Calculated properties

| formula | symmetry | system | method | remark | result |
|---|---|---|---|---|---|
| TiTaFeCo | F-43m | -1% biaxial strain in the (001) plane | r²SCAN | - | mean density of states in a window of roughly ±0.2 eV centred on E_F 0.604 states/eV per atom; average Fermi velocity 3.370 10⁵ m/s; spin polarization near the Fermi level 61.48 %; maximum spin magnetic moment on a single atom 1.403 μ_B; orbital magnetic moment of the most magnetic element 0.063 μ_B; energy relative to the unstrained structure 2.830 meV/atom |
| PtNi₃ | I4/mmm | - | optB88-vdW | - | mean density of states in a window of roughly ±0.2 eV centred on E_F 1.592 states/eV per atom; spin polarization near the Fermi level -64.74 %; maximum spin magnetic moment on a single atom 0.674 μ_B |
| Hg₂SnGeSb₃P | P1 | - | WC | - | mean density of states in a window of roughly ±0.2 eV centred on E_F 0.054 states/eV per atom |
| Sc2TiAs3 | I4/mmm | - | SCAN+rVV10 | - | mean density of states in a window of roughly ±0.2 eV centred on E_F 0.398 states/eV per atom |
| TiMo₅Ge₂ | P4̄m2 | under 12 GPa | TPSS | - | mean density of states in a window of roughly ±0.2 eV centred on E_F 0.442 states/eV per atom |
| Y₄SSe₅ | C2/m | constrained to the Sc₄SSe₅ lattice | r²SCAN | - | mean density of states in a window of roughly ±0.2 eV centred on E_F 0.110 states/eV per atom |
| Fe₂Pt₂PdNi | P4mm | - | r²SCAN | - | mean density of states in a window of roughly ±0.2 eV centred on E_F 0.867 states/eV per atom; spin polarization near the Fermi level -65.64 %; maximum spin magnetic moment on a single atom 3.170 μ_B |
| Ca2Au5Al2 | P4/mmm | -0.5% biaxial strain in the (100) plane | MS2 | doubtful | mean density of states in a window of roughly ±0.2 eV centred on E_F 0.420 states/eV per atom |
| NiAl₂B₂ | P4/mbm | - | GGA-PBEsol | - | mean density of states in a window of roughly ±0.2 eV centred on E_F 0.297 states/eV per atom; G_Hill 108.6 GPa; Young's modulus (Voigt–Reuss–Hill average) 273.9 GPa; elastic stiffness coefficient c11 397.5 GPa; elastic stiffness coefficient c12 79.02 GPa; elastic stiffness coefficient c13 106.8 GPa |
| Ru₂Al₃ | I4/mmm | uniaxial strain ε = -0.75% along [100] | rSCAN | doubtful: the average over energy may be far from the value at the Fermi level itself, and can even change the other way | mean density of states in a window of roughly ±0.2 eV centred on E_F 0.235 states/eV per atom |
| Mg₂B₃ | C2/m | constrained to the Mg₂C₃ lattice | BLYP | doubtful: a control may not isolate what it is meant to, or may not be quite as described | mean density of states in a window of roughly ±0.2 eV centred on E_F 0.241 states/eV per atom |
| Sr₂PtNiO₆ | R3̄ | -1.5% biaxial strain parallel to (112̄0) | GGA-PBEsol | - | mean density of states in a window of roughly ±0.2 eV centred on E_F 0.541 states/eV per atom; energy relative to the unstrained structure 3.804 meV/atom; direction-averaged in-plane stress σ_ip (positive for tension) -3.432 GPa |
| VW₂Se₄Te₂ | P3m1 | constrained to the TaW₂Se₄Te₂ lattice | DFT-LDA | - | mean density of states in a window of roughly ±0.2 eV centred on E_F 0.358 states/eV per atom; spin polarization near the Fermi level -8.09 %; maximum spin magnetic moment on a single atom 0.623 μ_B |
| MoPt3 | Pmmn | - | r2SCAN+SOC | - | mean density of states in a window of roughly ±0.2 eV centred on E_F 0.684 states/eV per atom |
| La2Ta2C3 | C2/m | - | GGA-PBEsol | - | mean density of states in a window of roughly ±0.2 eV centred on E_F 0.688 states/eV per atom |
| TaZnGa2 | P4/mmm | - | GGA-PBEsol | - | mean density of states in a window of roughly ±0.2 eV centred on E_F 0.499 states/eV per atom |
| LaScOTe₂ | P4/nmm | - | WC | - | mean density of states in a window of roughly ±0.2 eV centred on E_F 0.255 states/eV per atom |
| WPt₅ | P4/mmm | under 15 GPa | r²SCAN | - | mean density of states in a window of roughly ±0.2 eV centred on E_F 1.069 states/eV per atom |
| Sn₄PbSi₃ | Amm2 | - | DFT-LDA | - | mean density of states in a window of roughly ±0.2 eV centred on E_F 0.114 states/eV per atom |
| Mg₆SnAl | P4/mmm | under biaxial strain of +1.5% in the (100) plane, other dimensions fixed | vdW-DF2 | - | mean density of states in a window of roughly ±0.2 eV centred on E_F 0.445 states/eV per atom; energy relative to the unstrained structure 2.537 meV/atom; direction-averaged in-plane stress σ_ip (positive for tension) 1.185 GPa |
| NiCuAl₂ | P4/mmm | -1% biaxial strain parallel to (001) | TM | - | mean density of states in a window of roughly ±0.2 eV centred on E_F 0.229 states/eV per atom; average Fermi velocity 8.802 10⁵ m/s; energy relative to the unstrained structure 0.927 meV/atom; direction-averaged in-plane stress σ_ip (positive for tension) -1.419 GPa |
| RuAl₃ | P6₃/mmc | - | GGA-PBEsol | - | mean density of states in a window of roughly ±0.2 eV centred on E_F 0.262 states/eV per atom |
| CuWS₂Se₂ | P3̄m1 | - | TM | - | mean density of states in a window of roughly ±0.2 eV centred on E_F 0.787 states/eV per atom |
| PdPtNi₂Ge₂ | P4mm | - | r²SCAN | - | mean density of states in a window of roughly ±0.2 eV centred on E_F 0.184 states/eV per atom |